Calculated properties

Fe4Bi2O9 (space group #55)
functional: PBEsol+U
high-frequency dielectric constant ε_∞: 6.42
ionic dielectric constant: 13.0
RI: 2.53
double refraction: 0.115
R (below E_g): 0.188
electronic polarizability volume: 31.3 Å³ per formula unit

C4H9NaO7 (space group #2), conduction electrons
functional: r²SCAN+SOC
S at carrier concentration 1e+18 cm⁻³ and T = 300 K: -656 μV K⁻¹
S at carrier concentration 1e+19 cm⁻³ and T = 300 K: -458 μV K⁻¹
S at carrier concentration 1e+20 cm⁻³ and T = 300 K: -260 μV K⁻¹
S at carrier concentration 1e+21 cm⁻³ and T = 300 K: -78 μV K⁻¹

In3Pt2PdY3 (space group #189)
functional: PBEsol+SOC
plasma frequency: 3.6 eV
Fermi velocity v_F (rms): 0.39 ×10⁶ m/s
sum of the spin-up and spin-down DOS at the Fermi energy: 0.67 per eV per atom
electron–phonon coupling constant λ: 0.42
transport electron-phonon coupling constant: 0.46
phonon energy at which the cumulative transport electron-phonon coupling reaches half its total: 13 meV

NaSn2P3O12 (space group #148), conduction electrons
functional: r²SCAN+SOC
(PF/τ)_max (300 K): 3.0 ×10¹⁰ W/(m K² s)
(PF/τ)_max (600 K): 8.1 ×10¹⁰ W/(m K² s)
(PF/τ)_max (900 K): 15 ×10¹⁰ W/(m K² s)

NbO2 (niobium(IV) oxide) (space group #14)
functional: r²SCAN+SOC
remark: The undoped crystal's own electrons and holes change the coefficient by 10 μV/K or more up to 10¹⁸ per cm³ at 300 K, up to 10²⁰ at 600 K and up to 10²¹ at 900 K, and the second set's often at heavier doping and lower temperature too. Those values, of which some even have their sign reversed, hang on the gap, and on giving electrons and holes the same relaxation time. r2SCAN usually makes a gap too narrow. HSE06 gives these bands a gap of 0.99 eV
n_i at 300 K: 2.9e+17 cm^-3
n_i at 600 K: 3.1e+19 cm^-3
n_i at 900 K: 1.7e+20 cm^-3

Cu4HfS4 (space group I-42m)
functional: r²SCAN
frequency of the most intense Raman mode: 419 1/cm
percent of the area under the Raman spectrum due to the strongest band: 35
Raman efficiency dS/dΩ of the most intense line: 2800 ×10⁻⁹ per cm per sr
total Raman efficiency S_tot: 8200 ×10⁻⁹ per cm per sr
average electronic dielectric constant: 7.66

AgNiInF6 (space group P-31c)
functional: r²SCAN+U
root-mean-square displacement of silver along the c axis at 298 K: 0.122 Å
r.m.s. amplitude of thermal vibration of Ag transverse to the c-axis at T = 298 K: 0.133 Å
root-mean-square displacement of nickel along the c axis at 298 K: 0.136 Å
r.m.s. amplitude of thermal vibration of Ni transverse to the c-axis at T = 298 K: 0.101 Å
root-mean-square displacement of indium along the c axis at 298 K: 0.142 Å
r.m.s. amplitude of thermal vibration of In transverse to the c-axis at T = 298 K: 0.100 Å

CsCl-type AgLi
functional: r²SCAN
first moment of the normalized lithium partial phonon density of states: 327 1/cm
first moment of the normalized silver partial phonon density of states: 72 1/cm

Pd2MgSc (space group #123)
functional: r²SCAN
superconducting critical temperature T_c at μ* = 0.10: 0.00 K
superconducting critical temperature T_c at μ* = 0.16: 0.00 K

Sn4TeSe2S (space group #10), conduction electrons
functional: HSE06+SOC
S at carrier concentration 1e+18 cm⁻³ and T = 900 K: -1 μV K⁻¹
S at carrier concentration 1e+19 cm⁻³ and T = 900 K: -10 μV K⁻¹
S at carrier concentration 1e+20 cm⁻³ and T = 900 K: -65 μV K⁻¹
S at carrier concentration 1e+21 cm⁻³ and T = 900 K: -79 μV K⁻¹

GaIn2BiS6 (space group #11), conduction electrons
functional: r²SCAN+SOC
(PF/τ)_max (300 K): 5.7 ×10¹⁰ W/(m K² s)
(PF/τ)_max (600 K): 12 ×10¹⁰ W/(m K² s)
(PF/τ)_max (900 K): 18 ×10¹⁰ W/(m K² s)

LaI3 (space group Cmcm), at 300 K
functional: r²SCAN+rVV10
median speed of heat-carrying phonons along the lowest-κ direction: 0.89 km/s
median relaxation time τ of the heat carriers in the most thermally resistive direction: 27 ps

MgZr2 (space group R-3m)
functional: r²SCAN
resistivity ρ at 300 K: 58.0 μΩ·cm

SnTb2S5 (space group #55)
functional: HSE
intrinsic σ/τ along the a axis at 600 K: 0.00044 ×10¹⁸ per Ω m s
intrinsic σ/τ along the a axis at 900 K: 0.016 ×10¹⁸ per Ω m s
intrinsic b-axis conductivity per unit relaxation time (σ_b/τ) at T = 600 K: 0.00078 ×10¹⁸ per Ω m s
intrinsic b-axis conductivity per unit relaxation time (σ_b/τ) at T = 900 K: 0.031 ×10¹⁸ per Ω m s
σ_c/τ (undoped, 600 K): 0.00096 ×10¹⁸ per Ω m s
σ_c/τ (undoped, 900 K): 0.038 ×10¹⁸ per Ω m s

tetragonal bismuth(III) oxyiodide, at a temperature of 300 K
functional: r²SCAN+rVV10
lattice thermal conductivity along the a axis: 3.7 W/(m·K)
κ_lat (b axis): 3.7 W/(m·K)
κ_L,c: 0.57 W/(m·K)

Rb2SeCl6 (space group Fm-3m), at 300 K
functional: r²SCAN+rVV10
frequency at which the normalised accumulated lattice thermal conductivity reaches 50%: 42 1/cm
frequency at which the normalised accumulated lattice thermal conductivity reaches 90%: 274 1/cm

BaSn (space group Cmcm)
functional: HSE06+SOC
σ_c/τ (undoped, 300 K): 100 ×10¹⁸ per Ω m s
σ_c/τ (undoped, 600 K): 100 ×10¹⁸ per Ω m s
σ_c/τ (undoped, 900 K): 110 ×10¹⁸ per Ω m s

norbergite-type Fe3BO6, at a temperature of 300 K
functional: r²SCAN+U
frequency at which the normalised accumulated lattice thermal conductivity reaches 50%: 87 1/cm
frequency at which the normalised accumulated lattice thermal conductivity reaches 90%: 190 1/cm

SrAl4O7 (strontium dialuminate) (space group #31)
functional: r²SCAN
elastic stiffness constant C44: 27.4 GPa
elastic stiffness constant C55: 36.4 GPa
elastic stiffness constant C66: 24.2 GPa

NbTa2O7F (space group #65), conduction electrons
functional: HSE06+SOC
S at carrier concentration 1e+18 cm⁻³ and T = 600 K: -586 μV K⁻¹
S at carrier concentration 1e+19 cm⁻³ and T = 600 K: -391 μV K⁻¹
S at carrier concentration 1e+20 cm⁻³ and T = 600 K: -211 μV K⁻¹
S at carrier concentration 1e+21 cm⁻³ and T = 600 K: -61 μV K⁻¹

ZnYCsSe3 (space group #63), at a temperature of 600 K
functional: r²SCAN+rVV10
third-order anharmonic force in classically sampled thermal configurations as a percent of the harmonic force: 29
four-phonon scattering as a percentage of all scattering of heat-carrying phonons: 21
off-diagonal contribution to lattice thermal conductivity in percent: 16

InPt5Si (space group #123)
functional: r²SCAN
energy of the highest-frequency phonon mode: 46 meV

DyLi3Sb2 (space group #164)
functional: r²SCAN+SOC
remark: The undoped crystal's own electrons and holes change the coefficient by 10 μV/K or more up to 10¹⁹ per cm³ at 300 K, up to 10²⁰ at 600 K and up to 10²⁰ at 900 K, and the second set's often at heavier doping and lower temperature too. Those values, of which some even have their sign reversed, hang on the overlap, and on giving electrons and holes the same relaxation time. r2SCAN can close a real gap. In the DFT code and without spin-orbit coupling, HSE06 gives these bands a gap of 0.12 eV
intrinsic σ/τ along the a axis at 300 K: 3.6 ×10¹⁸ per Ω m s
intrinsic σ/τ along the a axis at 600 K: 6.0 ×10¹⁸ per Ω m s
intrinsic σ/τ along the a axis at 900 K: 9.8 ×10¹⁸ per Ω m s
σ_c/τ (undoped, 300 K): 6.8 ×10¹⁸ per Ω m s
σ_c/τ (undoped, 600 K): 10 ×10¹⁸ per Ω m s
σ_c/τ (undoped, 900 K): 14 ×10¹⁸ per Ω m s

Tb2CoS2O14Te2 (space group #2)
functional: r²SCAN+U and HSE06
static dielectric constant κ: 8.4